Computed values

formula	space group	functional	result
Ga$_2$InYS$_6$	C2/c	DFT (r2SCAN)	non-SOC r2SCAN band gap 1.79 eV
AuSrBa$_2$	Cmcm	DFT (r2SCAN)	bulk resistivity times mean free path along the axis where the product is largest 42.7 ×10⁻¹⁶ Ω m²; degree of spin polarization of the current 11 %
FeCoLi$_4$O$_6$	P1	r2SCAN+U shifted to the HSE06 gap	n (λ = 589 nm, E at 59° to a) 2.46; refractive index at 31° from [001] at a wavelength of 589 nm 2.77; refractive index n at 28° from [010] (λ = 589 nm) 3.08
ScHf2Sn2	P4/mbm	DFT (r2SCAN)	volume per atom 22.6 Å^3/atom
InHf4Te8	R-3m	r2SCAN+rVV10	perceptual lightness L* 67; a* coordinate in CIELAB color space 3; CIELAB b* 13; colour coordinate C* (CIELAB) 14
TiZr$_2$HfN	P4/mmm	DFT (r2SCAN)	real part of the dielectric constant at a wavelength of 633 nm 0.49; optical dielectric constant (imaginary part, 633 nm) 21
YHI$_2$	R3m	r2SCAN+rVV10	conduction-band density-of-states effective mass 4.0 m_e; effective density of states for electrons at T = 300 K 2e+20 cm⁻³; energy of the next conduction band above the lowest one 0.50 eV; m$_h$ 1.1 m_e; valence-band density-of-states effective mass 1.8 m_e; valence-band effective DOS at 300 K 6.1e+19 cm⁻³
YbNaS$_2$	R$\bar{3}$m	DFT (r2SCAN)	incompressibility 48 GPa